{"formula": "Pt (platinum)", "sg": "No. 225", "case": "A-step kink (close-packed edge, square microfacet) on (111) terraces, non-reconstructed (9 7 13) vicinal model, 6.9 Å between kinks, 9.3 Å terraces", "xc": "PBEsol", "lowering of the kink energy by relaxation [meV]": 114, "number of missing neighbours per kink (within 3.32 Å, beyond the straight step's)": 1}